Simulation summary

With revPBE, we obtain for a (110)-oriented MoGeSi surface [I4mm, No. 107] (film thickness 9.3 Å) (remark: doubtful: it includes the strain energy of another functional's geometry) a surface energy σ of 1.8 J m-2. Calculations on an In dopant on a Zn site in magnesium zinc oxide (Mg5Zn2O7) [C2/m, No. 12] (1/6 substitution) with PBEsol yield a substitution energy E_sub of 2.2 eV. With r2SCAN, we obtain for intermetallic IrAl [P3m1, No. 156] (-3% biaxial strain in the (0001) plane) a N(E) within ~0.4 eV of E_F of 0.488 states/eV per atom. With PBE, we obtain for a (11-20)-oriented HfNbCN surface [R3m, No. 160] (film thickness 9.6 Å) a calculated band gap of 0.0 eV. Calculations on ordered Hf0.25Zr0.5Ti0.25O2 [Pmm2, No. 25] with PET-MAD-S 1.6 (machine-learned potential) yield a V/N of 11 Å³/atom. Calculations on a Bi dopant on a Zr site in Zn4ZrSb2As2 [P4/mmm, No. 123] (1/4 substitution) with PBEsol yield a unit-cell edge length a of 4.008 angstrom, a lattice constant c of 12.49 angstrom, an average of the 6 shortest interatomic distances from the doping site of 3.035 angstrom and a volume change per atom of 2.329 %. With PBEsol, we obtain for a (11-20)-oriented ordered HgSe0.4Te0.6 surface [R3m, No. 160] (film thickness 4.5 Å) an EA of 3.9 eV. Calculations on a (11-20)-oriented ordered Cd0.5Zn0.5Te surface [P3m1, No. 156] (film thickness 13.3 Å) with r²SCAN+D3(BJ) yield an ionization potential (IP) of 5.5 eV. With PBE, we obtain for a two-dimensional (2D) nanosheet of 1T-platinum(IV) selenide [P-3m1, No. 164] (number of layers: 3) (remark: doubtful) a N(E) within ~0.2 eV of E_F of 0.170 states/eV per atom. Calculations on a (010) film of WMoSi4 (about 8 Å thick ({001} on the underlying tetragonal axes), with As for the outermost Si) with PBE (remark: doubtful) yield a N(E) within ~0.2 eV of E_F of 0.780 states/eV per atom. Calculations on the (001) surface of iridium platinum silicide (IrPtSi2) [P2_1/m, No. 11] (film thickness 6.0 Å) with PBEsol yield a work function of 4.5 eV. With r2SCAN, we obtain for the (010) surface of strontium iron oxide (Sr3Fe2O5) [Immm, No. 71] (film thickness 7.6 Å) a total magnetic moment per atom of 0.7 μ_B/atom. With r²SCAN+rVV10, we obtain for calcium magnesium cobalt oxide (CaMgCo4O8) [Amm2, No. 38] (remark: doubtful) a CBM effective mass of 4.14 m0. Calculations on the (11-20) surface of tin cadmium telluride (SnCdTe2) [R-3m, No. 166] (film thickness 6.5 Å) with WC (remark: doubtful: it includes the strain energy of another functional's geometry) yield a surface energy σ of 0.5 J m-2. With HSE06, we obtain for the (100) surface of Al2GaAs3 [I-4m2] (8.0 Å film) an EA of 3.9 eV. With PBE, we obtain for the (11-20) surface of NaGeN [P63mc] (6.2 Å film) an ionization potential (IP) of 3.2 eV.